First-principles data

EAM (force field) predicts that monoclinic Ni2Cu3Al in Pm ((001)-plane biaxial strain: +2.4%) has an atomic volume of 12.7 Å3/atom.
SCAN gives Zr4Cr2C3N3 in P4mm (no spin) an atomic volume of 11.4 Å3/atom.